cubic ordered InAs0.25P0.75 (P-43m, No. 215), boron on the phosphorus site (B_P), an ordered alloy; DD-RSH-CAM; dNN(B–In) at q = 0 2.34 Å; off-center distance of the B dopant, charge state 0 0.01 Å; dNN(B–In) at q = -1 2.29 Å; off-center distance of the B dopant, charge state -1 0.02 Å; dNN(B–In) at q = -2 2.25 Å; off-center distance of the B dopant, charge state -2 0.01 Å
zinc-blende InAs (F-43m, No. 216), boron on the arsenic site (B_As); DD-RSH-CAM (remark: this charge state isn't settled); dNN(B–In) at q = 0 2.26 Å; off-center distance of the B dopant, charge state 0 0.02 Å; dNN(B–In) at q = -1 2.27 Å; off-center distance of the B dopant, charge state -1 0.01 Å; dNN(B–In) at q = -2 2.26 Å; off-center distance of the B dopant, charge state -2 0.03 Å